DFT results

When Ni<sub>4</sub>YAs<sub>2</sub> [P4<sub>2</sub>/mnm] is calculated with r²SCAN, the 4d orbital population per Y atom (occupied states) is 2.4, the 3d orbital population per Ni atom (occupied states) is 8.9, the occupied Ni 3d band center relative to the Fermi level is -1.96 eV, the 4s orbital population per As atom (occupied states) is 1.5, the occupied As 4s band center relative to the Fermi level is -12.49 eV and the 4p orbital population per As atom (occupied states) is 3.8.

When In<sub>3</sub>PdMg<sub>3</sub>Ge<sub>2</sub> [P-62m] is calculated with r²SCAN (remark: metallic, and in good metals electrons carry most of the heat), the bulk/shear modulus ratio is 2.70, the longitudinal wave velocity is 4.09 km s⁻¹, the sound velocity v<sub>T</sub> (shear mode) is 2.04 km s⁻¹, the v<sub>m</sub> is 2.28 km s⁻¹, the Debye characteristic temperature is 248 K and the minimal lattice thermal conductivity (k<sub>min</sub>) is 0.61 W/(m·K).

We ran r²SCAN+rVV10 on VCs<sub>2</sub>TeSe<sub>2</sub> [C2/m] and found that its V–Se nearest-neighbor distance is 2.27 Å, its V–Te nearest-neighbor distance is 2.50 Å and its Cs–Se nearest-neighbor distance is 3.59 Å.

We ran r²SCAN on Al<sub>3</sub>Ga<sub>2</sub>Ag<sub>2</sub> [P-1] and found that its ω<sub>p</sub> is 8.60 eV, its Fermi velocity v<sub>F</sub> (rms) is 12.3 ×10⁵ m/s, its ρ<sub>0λ</sub> product is 8.52 ×10⁻¹⁶ Ω m², its lowest free-carrier plasma energy is 7.15 eV, its largest intraband plasma frequency is 9.32 eV and its best-axis ρλ is 7.49 ×10⁻¹⁶ Ω m².

We ran r²SCAN with spin–orbit coupling on CeCl6F2 [P-1] and found that its spin splitting of the valence band is 0.00 meV, its spin-splitting parameter α of the valence band is 0.00 eV Å, its spin-orbit-induced spin splitting in the conduction band is 0.00 meV and its SOC-induced spin-splitting parameter α (conduction band) is 0.00 eV Å.

We ran r²SCAN on SnRh<sub>2</sub>La<sub>2</sub> [P4/mbm] and found that its heat of formation is -0.8 eV/atom.

When RbVO<sub>9</sub>S<sub>2</sub> [P2<sub>1</sub>2<sub>1</sub>2<sub>1</sub>] is calculated with r²SCAN, the ∂E<sub>g</sub>/∂p is -10.5 meV/GPa, the computed band-gap deformation potential dE_g/d ln V is 0.24 eV, the computed a<sub>V</sub> (lowest direct gap) is 0.24 eV and the bulk modulus (K) is 22.5 GPa.

We ran r²SCAN+rVV10 shifted to the HSE06 gap on NpBi<sub>2</sub>Cs<sub>3</sub>Se<sub>6</sub> [C2/m] and found that its long-wavelength refractive index is 2.57, its ε<sub>inf</sub> is 6.62, its refractive index at 589 nm is 2.80, its Δn(λ → ∞) is 0.155, its birefringence at a wavelength of 589 nm is 0.221 and its direct absorption edge (α = 1 μm⁻¹) is 2.57 eV.

When Ga<sub>6</sub>AgCa<sub>2</sub> [C2/m] is calculated with r²SCAN, the elastic stiffness C44 is 32.7 GPa, the elastic stiffness C55 is 29.5 GPa, the elastic stiffness C66 is 23.8 GPa, the elastic stiffness C15 is 7.8 GPa, the elastic stiffness C25 is 0.4 GPa and the elastic stiffness C35 is -0.7 GPa.

We ran r²SCAN on IrNiW<sub>2</sub> [Pmmm] and found that its reflectance at 450 nm is 57 %, its reflectance at 550 nm is 61 %, its reflectance at 633 nm is 62 % and its reflectance at 650 nm is 62 %.

When Sn<sub>2</sub>Al<sub>2</sub>SrBa<sub>2</sub> [Immm] is calculated with r²SCAN, the electric field gradient (EFG) V<sub>zz</sub> at barium nuclei is 1.75 ×10²¹ V/m², the asymmetry parameter of the electric field gradient at Ba is 0.46, the magnitude of e²qQ/h at the Ba site is 9.98 MHz, the position of the highest-frequency peak in the barium NQR spectrum is 5.16 MHz, the electric field gradient (EFG) V<sub>zz</sub> at strontium nuclei is -1.39 ×10²¹ V/m² and the asymmetry parameter of the electric field gradient at Sr is 0.91.

We ran r²SCAN+rVV10 on CdPbCsCl<sub>5</sub> [C2/c] and found that its 5p orbital population per Cs atom (occupied states) is 6.0, its Cs 5p-band center vs. VBM (occupied states) is -6.59 eV, its 6s orbital population per Pb atom (occupied states) is 2.0, its Pb 6s-band center vs. VBM (occupied states) is -5.94 eV, its 6p orbital population per Pb atom (occupied states) is 1.2 and its 4d orbital population per Cd atom (occupied states) is 10.

We ran r²SCAN on the 193Ir Mössbauer spectrum of V2IrGe [P21/m] and found that its Ir isomer shift δ (vs. Ir metal) is 0.79 mm/s.

We ran r²SCAN on NpY<sub>2</sub>O<sub>6</sub> [Immm] and found that its hull distance is 0.0 meV per atom, its cohesion energy is 6.85 eV/atom, its ρ<sub>calc</sub> is 7.57 g/cm3 and its formation energy with SOC is -3.580 eV/atom.

We ran r²SCAN on TaLi<sub>8</sub>O<sub>6</sub> [P-1] and found that its shear modulus μ is 64.9 GPa, its Young's modulus is 162 GPa, its Poisson's ratio is 0.25, its ρ<sub>calc</sub> is 4.27 g/cm3, its bulk modulus (K) is 106 GPa and its universal anisotropy factor A<sub>U</sub> is 0.55.

We ran r²SCAN on Pd5SnSi [P4/mmm] and found that its lightness in the CIE L*a*b* color space is 82, its a* is -1, its color parameter b* is 3 and its CIELAB chroma is 4.

We ran r²SCAN on Sr2AgGa3Al4 [P-4m2] and found that its Ga–Al nearest-neighbor distance is 2.59 Å, its Ag–Al nearest-neighbor distance is 2.62 Å and its Sr–Ga nearest-neighbor distance is 3.33 Å.

When SnAl<sub>5</sub>La<sub>12</sub> [Immm] is calculated with r²SCAN, the average Bader volume of La is 31.4 Å³, the average Bader volume of Al is 33.1 Å³ and the average Bader volume of Sn is 49.2 Å³.

When CsIBr<sub>4</sub> [C2/c] is calculated with r²SCAN+rVV10 shifted to the HSE06 gap, the long-wavelength refractive index is 2.25, the ε<sub>inf</sub> is 5.05, the refractive index at 589 nm is 2.48, the Δn(λ → ∞) is 0.427, the birefringence at a wavelength of 589 nm is 0.564 and the Abbe coefficient is 6.2.

When ZnAuSrSi<sub>2</sub> [I-4m2] is calculated with r²SCAN (remark: metallic, and in good metals electrons carry most of the heat), the electronic part of the thermal conductivity at 300 K derived from the electrical resistivity via the W–F law is 42 W/(m·K), the bulk/shear modulus ratio is 1.68, the longitudinal wave velocity is 4.68 km s⁻¹, the sound velocity v<sub>T</sub> (shear mode) is 2.70 km s⁻¹, the v<sub>m</sub> is 3.00 km s⁻¹, the Debye characteristic temperature is 333 K and the minimal lattice thermal conductivity (k<sub>min</sub>) is 0.78 W/(m·K).

We ran r²SCAN+rVV10 on VSbSe [C2/m] and found that its PDOS(E<sub>F</sub>) of vanadium 3d orbitals per eV per atom of V is 0.83, its PDOS(E<sub>F</sub>) of antimony 5s orbitals per eV per atom of Sb is 0.006, its PDOS(E<sub>F</sub>) of antimony 5p orbitals per eV per atom of Sb is 0.21 and its PDOS(E<sub>F</sub>) of selenium 4p orbitals per eV per atom of Se is 0.071.

When AgSr<sub>2</sub>N [R3m] is calculated with r²SCAN+rVV10, the in-plane (ab) electron effective mass is 0.29 mₑ and the electron m* (∥ c) is 0.16 mₑ.

We ran r²SCAN on Mg4Au5Sb [P4/mmm] and found that its V/N is 18 Å^3/atom.

When Bi<sub>3</sub>RhCa<sub>3</sub> [C2/m] is calculated with r²SCAN+rVV10, the N(E<sub>F</sub>) with SOC is 0.56 per eV per atom.